First-principles data

1. trigonal Ta<sub>2</sub>NbWC<sub>2</sub> (space group P3m1), neutral Nb-on-W antisite defect (Nb<sub>W</sub>), supercell size: 24 atoms: DFT-r2SCAN density of states within about 0.4 eV of the Fermi energy 0.323 states/eV per atom
2. orthorhombic La<sub>2</sub>Pd<sub>4</sub>InAl<sub>3</sub> (space group C222), neutral Al vacancy defect (Vac<sub>Al</sub>) (5-fold site), supercell size: 30 atoms: DFT-HSE06 density of states within about 0.4 eV of the Fermi energy 0.505 states/eV per atom